According to HSE06@PBE, Ca2NCl in P-3m1 has a calculated energy gap of 3.36 eV. At the r²SCAN level, the (001) surface of Ta6Mo in C2/m (14.5 Å film) shows a calculated energy gap of 0.00 eV. According to SCAN, a (10-10)-oriented film of CdTe (about 12 Å thick, with selenium in place of the outermost tellurium) has a calculated energy gap of 1.35 eV. According to HSE06@PBE, KTlCl2(10-10) surface in P-3m1 (11.2 Å thick) has a calculated energy gap of 4.59 eV. At the PBE+D2 level, ordered Mg0.6Zn0.4O in Immm shows a calculated energy gap of 2.51 eV. At the GGA-PBE level, ZnS2(001) surface in Pa-3 (9.0 Å thick) shows a calculated energy gap of 1.32 eV. Experiment gives bulk ZnS2 (Pa-3) a band gap of 2.7 eV. At the GGA-PBE level, a (0001) film of Ti (about 12 Å thick) shows a calculated energy gap of 0.00 eV. At the GGA-PBEsol level, W2SeTe3 in C2/m shows a calculated energy gap of 0.71 eV. According to HSE, the (11-20) surface of LiBaBi in P-6m2 (12.1 Å film) has a calculated energy gap of 0.44 eV. According to GGA-PBEsol, RuCuAg(100) surface in I4mm (3.9 Å thick) has a calculated energy gap of 0.00 eV. According to PBE+D3, ordered BiSbTe1.5S1.5 in Cm (remark: doubtful: the gap is so narrow that the bands may be crossed or inverted) has a calculated energy gap of 0.08 eV. At the GGA-PBE level, YAs in I4/mmm shows a calculated energy gap of 0.00 eV. According to DFT-LDA, an isolated sheet of ordered Zr0.75Hf0.25Se2 in Pmm2 (2 monolayers) has a calculated energy gap of 0.73 eV. At the GGA-PBE level, a sheet of In3Se2S shows a calculated energy gap of 1.47 eV. At the GGA-PBE level, the (001) surface of rock-salt TlBr in Fm-3m (10.2 Å film) shows a calculated energy gap of 2.61 eV. Experimentally, bulk TlBr (cubic, Pm-3m) has a band gap of 2.68 eV (298 K). At the GGA-PBE level, the (110) surface of galena (PbS) in Fm-3m (12.5 Å film) shows a calculated energy gap of 1.03 eV. Experiment gives bulk PbS (Fm-3m) a band gap of 0.41 eV (direct).